Computed values

θ-alumina, Mg_Al-Mg_Al, charge +1, spin 3/2, on the Al site with 4 O at a mean 1.77 Å and the Al site with 6 O at a mean 1.93 Å, about C1 symmetry, nucleus: O with 3 Al at 1.78 to 1.96 Å, 4.84 Å from the atom with the most spin by r2SCAN on HSE06 geometries -> quadrupole coupling eQVzz/h of ¹⁷O -1.09 MHz, net spin on the atom (in its Voronoi cell) 0.234 electrons
monoclinic zirconia, Ni_Zr center, charge 0, spin 1, about C1 symmetry, nucleus: O with 1 Ni at 2.18 Å and 2 Zr at 2.25 to 2.28 Å, 2.18 Å from the atom with the most spin by r2SCAN on HSE06 geometries (remark: a lower, rearranged state exists) -> quadrupole coupling eQVzz/h of ¹⁷O -13.8 MHz, net spin on the atom (in its Voronoi cell) 0.912 electrons
HZO in Pc, Hᵢ-Y_Hf, polar orthorhombic phase, Hf and Zr in alternate (001) planes, charge -1, spin 1/2, about C1 symmetry, nucleus: O with 2 Zr at 2.11 to 2.30 Å and 2 Hf at 2.13 to 2.20 Å, 2.3 Å from the atom with the most spin by r2SCAN on HSE06 geometries (remark: this charge is never the stable one) -> quadrupole coupling eQVzz/h of ¹⁷O -1.15 MHz, net spin on the atom (in its Voronoi cell) 0.032 electrons
monoclinic HfO2 in P21/c, La on Hf's site next to La on Hf's site, charge -1, spin 1/2, about C1 symmetry, nucleus: O with 3 Hf at 2.06 to 2.13 Å, 2.51 Å from the atom with the most spin by HSE06 (remark: this charge is never the stable one; the sign means little, as η is near 1) -> quadrupole coupling eQVzz/h of ¹⁷O -1.18 MHz, field-gradient asymmetry η 0.96